DFT results

GaNb7O12 (space group R3)
functional: hybrid DFT (HSE06)
calculated minimum direct band gap: 1.73 eV

Tm$_{2}$BeO$_{4}$ (thulium beryllium oxide) (space group Pnma, #62)
functional: DFT (r2SCAN)
remark: 4f moments left out
net spin moment: 0.0 Bohr magnetons per atom

hexagonal ZrP(10$\bar{1}$1)
functional: DFT (r2SCAN)
E$_{vac}$ − E$_{F}$: 4.4 eV

KNb$_{6}$Ga$_{2}$Sn$_{2}$Sb$_{4}$ (space group P6/mmm, #191)
functional: r2SCAN+rVV10
net spin moment: 0.0 Bohr magnetons per atom

AmTe (space group Fm-3m)
functional: r2SCAN+rVV10
compression modulus: 43 GPa

Ta$_{2}$NbN$_{3}$ (tantalum niobium nitride) (space group P$\bar{6}$2m, #189)
functional: DFT (r2SCAN)
net spin moment: 0.0 Bohr magnetons per atom

Cs8Pb7HgBr24 (space group P-1), (001) surface
functional: r2SCAN+rVV10
surface energy per unit area: 0.2 J m-2

HgZn$_{3}$Te$_{4}$ (mercury zinc telluride) (space group I$\bar{4}$2m, #121)
functional: r2SCAN+rVV10
calculated bandgap: 1.2 eV